Computed values

Q: What does r2SCAN-L give for the manganese aluminum silicide Mn2AlSi [I4/mmm, No. 139] (opposite spins on successive (001) layers)?
A: The net spin moment is 0.14 Bohr magnetons per atom.

Q: What does DFT-r2SCAN give for intermetallic Gd2Pd6In [P-3m1, No. 164]?
A: The net spin moment is 1.60 Bohr magnetons per atom.

Q: What does PBEsol+SOC give for Ba3IrO6 [C2/m]?
A: The net spin moment is 0.24 Bohr magnetons per atom.

Q: What does DFT (LDA) give for intermetallic IrCo2Cu2Al [Imm2, No. 44]?
A: The net spin moment is 0.36 Bohr magnetons per atom.

Q: What does DFT (LDA) give for U2Ir2Sn [P4/mbm]?
A: The net spin moment is 0.31 Bohr magnetons per atom.

Task: estimate the r2SCAN+SOC result for NdGa2Sb [P4/mmm].
Answer: net spin moment 0.79 Bohr magnetons per atom

Task: estimate the LAK result for the magnesium manganese iron nitride MgMnFe2N [P4/mmm, No. 123] (remark: doubtful: it relaxed to a cell whose proportions differ from the given one's by over 8%).
Answer: net spin moment 1.68 Bohr magnetons per atom

Q: What does DFT-PBEsol give for intermetallic PuIn2 [Cmmm, No. 65] (remark: not the ground state)?
A: The net spin moment is 0.00 Bohr magnetons per atom.